Calculated properties

When tetragonal Al8Fe4Dy (I4/mmm) is calculated with r2SCAN meta-GGA, the shortest Fe–Fe distance is 2.50 Å, the Fe–Al nearest-neighbor distance is 2.52 Å and the Dy–Al nearest-neighbor distance is 2.97 Å.
We ran r2SCAN+rVV10 on trigonal CrIn2Te4 (P-3m1) and found that its In–Te nearest-neighbor distance is 2.77 Å and its Cr–Te nearest-neighbor distance is 2.84 Å.
We ran r2SCAN meta-GGA on orthorhombic AlGa3Ru4 (Pmmm) and found that its Ru–Ga nearest-neighbor distance is 2.58 Å and its Ru–Al nearest-neighbor distance is 2.59 Å.
We ran r2SCAN meta-GGA on cubic LiEu2CN2Br3 (Fd-3m) and found that its C–N nearest-neighbor distance is 1.23 Å, its Eu–N nearest-neighbor distance is 2.55 Å and its Li–Br nearest-neighbor distance is 2.77 Å.